DFT results

rhombohedral LaAlO3 in R-3c, complex formed by a N-for-O substitution and the Al vacancy
functional: r²SCAN
metastable charge-state transition level (+/0) referenced to the VBM: 1.91 eV
metastable acceptor ionization energy (0/-): 1.66 eV
metastable charge-state transition level (-/2-) referenced to the VBM: 2.14 eV
metastable charge-state transition level (2-/3-) referenced to the VBM: 1.23 eV

monoclinic HfO2 in P21/c, Ba on Hf's site next to C on O's site
functional: HSE
remark: Ba_Hf–C_O(-2) is lower with its parts further apart
metastable charge-state transition level (2-/3-) referenced to the VBM: 4.90 eV
metastable charge-state transition level (2-/3-) under the CBM: 0.82 eV